Computed values

Within LAK on r2SCAN geometries, an In atom (bonded to 6 O; 3.91 Å from the defect) at two interstitial H from a split H2 (charge 0; as one H on metal and a hydroxyl; the metals nearest to either H are Zn at 1.8 Å, In at 2.0 Å, Zn at 2.5 Å, In at 2.6 Å and In at 2.6 Å) in amorphous In-Zn oxide (In:Zn = 2:1) (remark: such values missed their lab check, which had only other elements; a learned potential made the glass) is found to have a ¹¹⁵In quadrupole coupling C_Q (eQV_zz/h) of 214 MHz.